First-principles data

reaction P2* → 2 P* on Si-terminated NbSi2(10-12)
functional: harmonic transition-state theory on optB88-vdW//rev-vdW-DF2
remark: the same calculation in rev-vdW-DF2 missed its lab check on barriers; the surface itself rearranges
log10 of the forward rate constant in s⁻¹ (200 °C): 5.3
log10 of the forward rate constant in s⁻¹ (300 °C): 6.6
log10 of the forward rate constant in s⁻¹ (400 °C): 7.6

H2* dissociation to 2 H* on SiCl/Mo(321) at a coverage of 5.4 SiCl/nm², supercell area of 1.11 nm²
functional: harmonic transition-state theory on RPBE//rev-vdW-DF2
remark: an adsorbed state may be short-lived; it may split as it lands; the layer is metastable
log10 of the forward rate constant in s⁻¹ (200 °C): 11.9
log10 of the forward rate constant in s⁻¹ (300 °C): 12.1
log10 of the forward rate constant in s⁻¹ (400 °C): 12.2

*Sc(CH3)I2 + *H → *ScI2 + *CH4 on the mixed Al/Sc-terminated Al3Sc(111) surface
functional: harmonic transition-state theory on optB88-vdW//rev-vdW-DF2
remark: the same calculation in rev-vdW-DF2 missed its lab check on barriers; the saddle is only one stage's, and another may be higher; DFT didn't follow the whole path
log10 of the forward rate constant in s⁻¹ (200 °C, per site at unit coverages): 3.7
log10 of the forward rate constant in s⁻¹ (300 °C, per site at unit coverages): 5.4
log10 of the forward rate constant in s⁻¹ (400 °C, per site at unit coverages): 6.5
log10 of the backward rate constant in s⁻¹ (300 °C, per site at unit coverages): 6.2

cleavage of hydrogen from surface-bound CH3, with CH2 and H both staying adsorbed, on θ-CuAl2(001) terminated by aluminum
functional: harmonic transition-state theory on r2SCAN+rVV10//rev-vdW-DF2
remark: the same calculation in rev-vdW-DF2 missed its lab check on barriers
log10 of the forward rate constant in s⁻¹ (200 °C): -1.6
log10 of the forward rate constant in s⁻¹ (300 °C): 0.7
log10 of the forward rate constant in s⁻¹ (400 °C): 2.4
log10 of the backward rate constant in s⁻¹ (300 °C, per site at unit coverages): -0.4

TiI4(ads) → TiI3(ads) + I(ads) on Al-terminated Al3Ti(110)
functional: harmonic transition-state theory on rev-vdW-DF2
remark: this method missed its lab check on barriers
log10 of the forward rate constant in s⁻¹ (200 °C): 11.6
log10 of the forward rate constant in s⁻¹ (300 °C): 11.8
log10 of the forward rate constant in s⁻¹ (400 °C): 11.9
log10 of the backward rate constant in s⁻¹ (300 °C, per site at unit coverages): 10.3
log10 of the reaction probability per collision from the gas (300 °C): 0.0

the reaction Ti(NH3)Cl* → TiCl* + NH3* on N/Ti-terminated TiN(100)
functional: harmonic transition-state theory on r2SCAN+rVV10//rev-vdW-DF2
remark: the same calculation in rev-vdW-DF2 missed its lab check on barriers
log10 of the forward rate constant in s⁻¹ (200 °C): 8.0
log10 of the forward rate constant in s⁻¹ (300 °C): 8.9
log10 of the forward rate constant in s⁻¹ (400 °C): 9.4
log10 of the backward rate constant in s⁻¹ (300 °C, per site at unit coverages): 11.2

the reaction CH3C(CH2)NC* + O* → CH3C(CH)NC* + OH* on Ni(111)
functional: harmonic transition-state theory on optB88-vdW//rev-vdW-DF2
remark: the same calculation in rev-vdW-DF2 missed its lab check on barriers
log10 of the forward rate constant in s⁻¹ (200 °C, per site at unit coverages): 3.3
log10 of the forward rate constant in s⁻¹ (300 °C, per site at unit coverages): 5.1
log10 of the forward rate constant in s⁻¹ (400 °C, per site at unit coverages): 6.4
log10 of the backward rate constant in s⁻¹ (300 °C, per site at unit coverages): 5.2

the reaction HCHO* → CH2* + O* on Al-terminated RuAl(100)
functional: harmonic transition-state theory on optB88-vdW//rev-vdW-DF2
remark: the same calculation in rev-vdW-DF2 missed its lab check on barriers
log10 of the forward rate constant in s⁻¹ (200 °C): 5.3
log10 of the forward rate constant in s⁻¹ (300 °C): 6.7
log10 of the forward rate constant in s⁻¹ (400 °C): 7.7
log10 of the backward rate constant in s⁻¹ (300 °C, per site at unit coverages): 1.1
log10 of the reaction probability per collision from the gas (300 °C): 0.0

the reaction CH2CCHC* → CHCCHC* + H* on Co(0001)
functional: harmonic transition-state theory on RPBE//rev-vdW-DF2
log10 of the forward rate constant in s⁻¹ (200 °C): 8.5
log10 of the forward rate constant in s⁻¹ (300 °C): 9.3
log10 of the forward rate constant in s⁻¹ (400 °C): 9.9
log10 of the backward rate constant in s⁻¹ (300 °C, per site at unit coverages): 5.7

reaction Ru(chd)(CO)* → Ru(CO)* + chd* on Ru(0001), chd: 1,3-cyclohexadiene
functional: harmonic transition-state theory on r2SCAN+rVV10//rev-vdW-DF2
remark: the same calculation in rev-vdW-DF2 missed its lab check on barriers; close to its periodic image, so may depend on the cell's size; DFT didn't follow the whole path
log10 of the forward rate constant in s⁻¹ (200 °C): 3.9
log10 of the forward rate constant in s⁻¹ (300 °C): 5.5
log10 of the forward rate constant in s⁻¹ (400 °C): 6.6
log10 of the backward rate constant in s⁻¹ (300 °C, per site at unit coverages): 6.4

the reaction Ni(dmap)2* + H* → Ni(dmap)* + Hdmap* on Ni-terminated δ-Ni2Si(100) (axes b < a < c), Hdmap: 1-dimethylamino-2-propanol, dmap: 1-dimethylamino-2-propoxide
functional: harmonic transition-state theory on optB88-vdW//rev-vdW-DF2
remark: the same calculation in rev-vdW-DF2 missed its lab check on barriers; a lower path, on which other bonds change too, may exist; only an estimate, as no saddle converged
log10 of the forward rate constant in s⁻¹ (200 °C, per site at unit coverages): 1.2
log10 of the forward rate constant in s⁻¹ (300 °C, per site at unit coverages): 3.4
log10 of the forward rate constant in s⁻¹ (400 °C, per site at unit coverages): 4.9
log10 of the backward rate constant in s⁻¹ (300 °C, per site at unit coverages): -7.6

SiBrCl_ad → SiBr_ad + Cl_ad on TiSi2(021) (C49 phase, Si termination, axes b > c > a)
functional: harmonic transition-state theory on RPBE//rev-vdW-DF2
log10 of the forward rate constant in s⁻¹ (200 °C): 5.5
log10 of the forward rate constant in s⁻¹ (300 °C): 6.7
log10 of the forward rate constant in s⁻¹ (400 °C): 7.5
log10 of the backward rate constant in s⁻¹ (300 °C, per site at unit coverages): 1.7